DFT results

MgZrNi4 in F-43m by PBEsol => isotropically averaged Drude plasma energy 2.530 eV, product of resistivity and electron mean free path, averaged over directions 22.43 10⁻¹⁶ Ω m², isotropic Poisson ratio (VRH) 0.296, v_L (polycrystal) 6.072 km/s, v_t (polycrystal) 3.267 km/s, Debye temperature from elastic constants 462.3 K
Cu3Au-type Cu₃Pt, +2.4% equibiaxial strain in (001) by AM05 => atomic volume 12.4 Å^3/atom
monoclinic Ca₅SeS₃Te in Cm, #8 by HSE06 => calculated smallest valence-to-conduction band gap at the same k-point 3.364 eV
Li2YO6I in R-3 by r²SCAN => calculated VBM–CBM gap 3.71 eV
monoclinic ordered Ni₄Sn₀.₅Ge₀.₅ in C2/m, #12, at the lattice parameters of Pd₈SnGe by PBEsol => magnetic moment per atom 0.16 Bohr magnetons per atom
tetragonal ZrHgAg₂Te₄ in I-42m, #121 by LDA (remark: doubtful: it includes the strain energy of another functional's geometry) => formation enthalpy -0.19 eV/atom
triclinic Ba₂Sb₃AsBi₂ in P1, #1 by PET-OMat-S (machine-learned potential) => bulk modulus B_0 25 GPa
ZnNbF6 in P312, at 5 GPa by LDA => atomic volume 11.2 Å^3/atom
rhombohedral Al₂ScLuO₆ in R3, #146 by r2SCAN+D3(BJ)-ATM => highest Gamma-point phonon wavenumber of the calculated cell 749.3 1/cm, ΔE_mix vs. R3 LuSc₃O₆ and R3 LuAl₃O₆ -24.37 meV/atom
cubic caesium cadmium chloride, +3% equibiaxial strain in (001) by r²SCAN (remark: without LO-TO splitting) => top zone-centre optical mode 259 1/cm
trigonal ZnCdSSe in P3m1, #156, -2.4% equibiaxial strain in (0001) by r²SCAN => atomic volume 23.3 Å^3/atom
orthorhombic AlGa₃P₂As₂ in Fmm2, #42, strained +1.8% in shear between [010] and [001] by DD-RSH-CAM => calculated VBM–CBM gap 1.95 eV